First-principles data

Calculations on a neutral Pt-on-Mg antisite defect in MgPt<sub>3</sub> (Pm-3m) (32-atom cell, Pt-rich) with HSE06 (remark: doubtful: it includes the strain energy of another functional's geometry) yield an energy of formation of -0.06 eV.
Calculations on a neutral Sc vacancy defect in RbScTe<sub>2</sub> (P6<sub>3</sub>/mmc) (32-atom cell, from the pure elements) with r2SCAN yield an energy of formation of 6.18 eV.
With optPBE-vdW, we obtain for a neutral Nb-on-Rh antisite in Nb3Rh (Fm-3m) (32-atom cell, Nb-rich) (remark: doubtful: it includes the strain energy of another functional's geometry) an energy of formation of -0.28 eV.
Calculations on a neutral La vacancy in LaYCu2 (P4/mmm) (32-atom cell, from the pure elements) with r2SCAN yield an energy of formation of 1.75 eV.